thermal atomic layer deposition of NbSi₂ from Nb(CH₃)₃Cl₂ followed by SiH₂I₂ on the Si-terminated NbSi₂(101̄2) surface, doses: 10 Pa for 2 s then 100 Pa for 10 s, with 5 s purges | a mean-field microkinetic model on RPBE//rev-vdW-DF2 (worse than guessing on published processes) (remark: this model missed its lab check; the model has no sink for the precursor's carbon, so any that stays limits growth; some by-products' volatility is assumed; saturation is unsure, as dense layers rebuild the surface; no growth of NbSi2; that may be false, as this functional puts deposition too far uphill) | net Nb atom uptake per ALD cycle at 400 °C: 0.00 atoms/nm² | net Si atom uptake per ALD cycle at 400 °C: 0.00 atoms/nm²